DFT results

Task: estimate the r2SCAN+D3(BJ) result for an ultrathin sheet of Sb2Se2Te (No. 160) (1-layer) (remark: doubtful).
Answer: electron affinity 4.60 eV